{"compound": "amorphous InGaZnO4 of low density (5.24 g/cm³)", "system": "O atom (bonded to 3 In; to 4 In without the defect; 3.17 Å from the defect) at interstitial H (charge -1; as a hydroxyl; nearest metals Ga at 2.5 Å, Zn at 2.5 Å, In at 2.7 Å, Zn at 3.0 Å and In at 3.1 Å)", "method": "r²SCAN", "remark": "not checked against measurements; a learned potential made the glass; it may ionize in a larger cell; metals trap two of the electrons, and in HSE06 such forms are almost never as stable as charge +1; includes a lasting rearrangement of the glass; without the cell's charged background, about 0.2 eV higher per unit of positive charge; with the core hole its sign may differ", "initial-state O 1s binding energy relative to the average for oxygen in the defect-free film [eV]": -0.91, "defect-induced initial-state shift in the O 1s binding energy of the same atom [eV]": -0.93}